Calculated properties

1. CuLaAg (space group P4/nmm), on the lattice of MgLaCu: DFT-PBEsol phonon-limited in-plane resistivity ρ_ab at 300 K 36.72 μΩ cm, 300 K lattice-scattering resistivity along c 79.83 μΩ cm, dimensionless electron–phonon coupling λ_el-ph 0.635, electron MFP at 300 K 3.212 nm